First-principles data

With r²SCAN-D4//ωB97X-D3(BJ), we obtain for the gas-phase dissociative ionization e⁻ + BMe2(iPr) → BMe(iPr)⁺ + CH3 + 2 e⁻ (remark: not checked against measurements) a thermodynamic threshold (T = 0 K) of 10.01 eV.
With ωB97M-V//ωB97X-D3(BJ), we obtain for the gas-phase ion-pair formation e⁻ + NHSiMe3 → SiMe3⁺ + NH⁻ + e⁻ (parent molecule: trimethylsilylaminyl radical) (remark: not checked against measurements) a thermodynamic threshold (T = 0 K) of 9.75 eV.
With PBE0-D3(BJ)//ωB97X-D3(BJ), we obtain for the gas-phase dissociative ionization e⁻ + ZnMe(CH2tBu) → ZnMe + CH2tBu⁺ (rearranged) + 2 e⁻ (remark: not checked against measurements) a thermodynamic threshold (T = 0 K) of 9.30 eV.
Calculations on the gas-phase dissociative electron attachment e⁻ + Al(OAc) → Al⁻ + OAc with ωB97M-V//ωB97X-D3(BJ) (remark: not checked against measurements) yield a thermodynamic threshold (T = 0 K) of 5.19 eV.
With r²SCAN-D4//ωB97X-D3(BJ), we obtain for the reaction RuF2(CO)2(g) + e⁻ → RuF2(CO)⁺(g) + CO(g) + 2e⁻ (remark: not checked against measurements; a ground state's spin is unsure) a thermodynamic threshold (T = 0 K) of 10.98 eV.
With CCSD(T)//ωB97X-D3(BJ), we obtain for the gas-phase ion-pair formation e⁻ + InH3(py) → InH3⁻ + pyridine⁺ + e⁻ (py: pyridine) (remark: not checked against measurements) a thermodynamic threshold (T = 0 K) of 9.49 eV.
Calculations on the gas-phase dissociative electron attachment e⁻ + Ge(OH)(Me-amd) → Ge(Me-amd)⁻ (rearranged) + OH (Me-amd: N,N'-dimethylacetamidinato) with r²SCAN-D4//ωB97X-D3(BJ) (remark: not checked against measurements) yield a thermodynamic threshold (T = 0 K) of 3.94 eV.
Calculations on electron-attachment-induced fragmentation of gaseous W(OH) into OH⁻ and a neutral tungsten atom with CCSD(T)//ωB97X-D3(BJ) (remark: not checked against measurements; includes a large, rough spin-orbit shift; a ground state's spin is unsure) yield a thermodynamic threshold (T = 0 K) of 2.70 eV.
Calculations on the gas-phase dipolar dissociation e⁻ + CoCl(CO) → CoCl⁻ + CO⁺ + e⁻ with B2GP-PLYP-D3(BJ)//ωB97X-D3(BJ) (remark: not checked against measurements) yield a thermodynamic threshold (T = 0 K) of 14.99 eV.
With B2GP-PLYP-D3(BJ)//ωB97X-D3(BJ), we obtain for the gas-phase dissociative electron attachment e⁻ + ZnMeCl → ZnCl⁻ + CH3 (remark: not checked against measurements) a thermodynamic threshold (T = 0 K) of 1.02 eV.
With PBE0-D3(BJ)//ωB97X-D3(BJ), we obtain for the gas-phase dissociative electron attachment e⁻ + PH2(OH) → PH(OH)⁻ + H (remark: not checked against measurements) a thermodynamic threshold (T = 0 K) of 2.48 eV.
With CCSD(T)//ωB97X-D3(BJ), we obtain for the gas-phase dissociative electron attachment e⁻ + Zr(OEt) → Zr⁻ + OEt (remark: not checked against measurements; an atom's spin-orbit lowering may be too small; a structure keeps a stray imaginary mode) a thermodynamic threshold (T = 0 K) of 4.64 eV.